{"formula": "ferroelectric LiNbO3", "sg": "R3c", "case": "started as Cc", "xc": "mBJ", "calculated minimum direct band gap [eV]": 4.227, "measured": "smallest direct gap = 3.9 eV (single crystal, 298 K, direct transition)"}
{"formula": "NaRbSeO₄", "sg": "P3̄m1", "xc": "DFT (PBEsol)", "calculated minimum direct band gap [eV]": 3.658}
{"formula": "AlGa₂P₃", "sg": "Imm2", "case": "strained +4.5% in shear between [001] and [100]", "xc": "HSE06@PBE", "calculated minimum direct band gap [eV]": 2.588}
{"formula": "Cd₃S₂Se", "sg": "P3̄m1", "xc": "r2SCAN+D4", "calculated minimum direct band gap [eV]": 0.945}